Calculated properties

Compound & System & Method & Remark & Result \\
\hline
α-cristobalite SiO2(101) with 4.9 F per nm² & C atom (in C9H17N2Zr; bonded to H, 2 C and Zr; one of 5 alike) of reacted ZrCp(NMe2)3 (split into C9H17FN2Zr (with F from the slab, with no bond to the surface) and C2H6N (on Si)), coverage 0.61 per nm² & r2SCAN ΔSCF on r2SCAN+rVV10 geometries & not checked against measurements; other products may be lower & ΔE$_{B}$(C 1s) relative to C(H, 2 C, Zr) in gaseous ZrCp(NMe2)3 0.42 eV; initial-state part of the C 1s shift (relative to C bonded to H, 2 C and Zr in gaseous ZrCp(NMe2)3) 0.84 eV; final-state (screening) part of the C 1s shift (relative to C bonded to H, 2 C and Zr in gaseous ZrCp(NMe2)3) -0.42 eV \\
H-passivated Si(110) (initially one H per top-layer Si) with HCl added at a coverage of 2.4 nm⁻² & recoil ejection of H from the surface, kick along the outward normal to the H atom, which has 1 H-Si bond to the surface and is outermost, 1.25 nm² cell at 0 K & r2SCAN+rVV10 on r2SCAN geometries & the same calculation in r2SCAN missed its lab check on differences between elements' cohesive energies & vertical dissociation energy for removing a neutral hydrogen atom at fixed geometry 3.73 eV \\